Computed values

1. CaNiMnO4 (Pmc21): r2SCAN+U, quasi-harmonic to first order directionally averaged coefficient of linear thermal expansion α_L at 300 K from r2SCAN+U 9.2 ppm/K, mean linear thermal expansion coefficient from 300 to 1000 K calculated with r2SCAN+U 10.9 ppm/K, Grüneisen γ (r²SCAN+U, 300 K) 1.52, thermal pressure coefficient (∂P/∂T)_V at 300 K (r2SCAN+U) 4.72 MPa/K
2. Al3O6V (No. 148): r2SCAN+U, quasi-harmonic to first order directionally averaged coefficient of linear thermal expansion α_L at 300 K from r2SCAN+U 5.7 ppm/K, mean linear thermal expansion coefficient from 300 to 1000 K calculated with r2SCAN+U 7.6 ppm/K, Grüneisen γ (r²SCAN+U, 300 K) 1.34, thermal pressure coefficient (∂P/∂T)_V at 300 K (r2SCAN+U) 4.14 MPa/K